Calculated properties

At the transition-state theory on r²SCAN+rVV10 level, MoOCl4 adsorbed on a full inhibitor layer of aniline (bound by aniline + OH* → C6H6N* + H2O; 4.5 per nm²) on amorphous Al2O3 with 7.2 OH per nm² (1.11 nm² cell, gas at 10 Pa) (remark: not checked against measurements; one patch of a glass that a learned potential made; the adsorbed precursor is ionized, so this holds only at about one per cell; the slab has a lower form; with estimated vibrations) shows a base-10 logarithm of the equilibrium fractional coverage of the intact adsorbate at 400 °C, without reactions of -7.5. At the transition-state theory on rev-vdW-DF2//r²SCAN+rVV10 level, H2 adsorbed on surface-methylated a-SiO<sub>2</sub> mimicking SiOCH (per nm²: 2.8 Si-CH<sub>3</sub>, 1.4 OH) with O-MoO<sub>2</sub>Br* grafted by reaction of MoO<sub>2</sub>Br<sub>2</sub> at O-H* (byproduct HBr) (1.45 nm² surface unit cell, gas-phase pressure of 10 Pa) (remark: not checked against measurements; one patch of a glass that a learned potential made; the slab may have a lower form) shows a base-10 logarithm of the equilibrium fractional coverage of the intact adsorbate at 250 °C, without reactions of -7.4. At the transition-state theory on rev-vdW-DF2//r²SCAN+rVV10 level, dichlorobis(cyclopentadienyl)hafnium adsorbed on a full inhibitor layer of (dimethylamino)trimethylsilane (bound by SiMe3(NMe2) → SiC5H14N* + ½ H2; 1.9 per nm²), less one molecule per cell, on clean (0001) facet of Ru (1.57 nm² surface unit cell, gas-phase pressure of 10 Pa) (remark: not checked against measurements; with estimated vibrations) shows a base-10 logarithm of the equilibrium fractional coverage of the intact adsorbate at 250 °C, without reactions of -0.8. According to transition-state theory on optB88-vdW//r²SCAN+rVV10, benzaldehyde adsorbed on clean (110) facet of Mo (1.12 nm² surface unit cell, gas-phase pressure of 10 Pa) (remark: not checked against measurements) has a base-10 logarithm of the equilibrium fractional coverage of the intact adsorbate at 250 °C, without reactions of 0.0. According to transition-state theory on rev-vdW-DF2//r²SCAN+rVV10, dichlorobis(cyclopentadienyl)hafnium adsorbed on a full inhibitor layer of bis(dimethylamino)dimethylsilane (bound by SiMe2(NMe2)2 → SiC4H12N* + C2H6N*; 1.3 per nm²), less one molecule per cell, on bare W(110) (1.48 nm² cell, gas at 10 Pa) (remark: not checked against measurements; with estimated vibrations) has a base-10 logarithm of the equilibrium fractional coverage of the intact adsorbate at 250 °C, without reactions of 0.0. According to transition-state theory on optB88-vdW//r²SCAN+rVV10, methoxo(methyl)bis(methylcyclopentadienyl)hafnium adsorbed on a full inhibitor layer of 3-hexyne (bound by hexyne → C6H9* + ½ H2; 2.7 per nm²), less one molecule per cell, on clean (111) facet of Cu (1.48 nm² surface unit cell, gas-phase pressure of 10 Pa) (remark: not checked against measurements; with estimated vibrations) has a base-10 logarithm of the equilibrium fractional coverage of the intact adsorbate at 250 °C, without reactions of -4.5. According to transition-state theory on HSE06-D3(BJ)//r²SCAN+rVV10, tetrakis(dimethylamido)hafnium adsorbed on amorphous TiO<sub>2</sub> surface bearing 4.1 OH groups per nm² (1.46 nm² surface unit cell, gas-phase pressure of 10 Pa) (remark: not checked against measurements; one patch of a glass that a learned potential made) has a base-10 logarithm of the equilibrium fractional coverage of the intact adsorbate at 250 °C, without reactions of 0.0. According to transition-state theory on optB88-vdW//r²SCAN+rVV10, bis(ethylcyclopentadienyl)ruthenium adsorbed on a full inhibitor layer of pivalic acid (bound by tBuCOOH → C5H9O2* + ½ H2; 3.9 per nm²) on pristine (100) surface of TiN (1.78 nm² surface unit cell, gas-phase pressure of 10 Pa) (remark: not checked against measurements; its electronic state is in doubt; the reference layer relaxed to a lower form; with estimated vibrations) has a base-10 logarithm of the equilibrium fractional coverage of the intact adsorbate at 250 °C, without reactions of -8.5.